## ZnHgBeS₃ [Imm2], (100) slab, 7.4 Å film
OFR2 results
electron affinity: 4.0 eV

## PtSSe [Cm], two-dimensional structure, 1 layer
HSE06+D3 results
remark: doubtful
electron affinity: 4.6 eV